First-principles data

| Crystal | Space group | Case | Functional | Computed smallest direct gap [eV] |
|---|---|---|---|---|
| BeCl2 | P-3m1 | +1.6% uniaxial strain along [1-100], other dimensions held | PBEsol+D3 | 6.130 |